Computed values

SevenNet-l3i5 (machine-learned potential) run on KAlS2 (potassium aluminum sulfide) in C2/c, monoclinic, (0 0 1)-oriented surface, slab thickness = 7.6 Å finished: surface energy γ = 0.47 J/m²
vdW-DF2 run on NpCuPO in P4/nmm, tetragonal, neutral Cu on the P site (Cu_P), supercell size: 32 atoms, reference: pure elements (remark: doubtful: it includes the strain energy of another functional's geometry) finished: energy of formation = 1.03 eV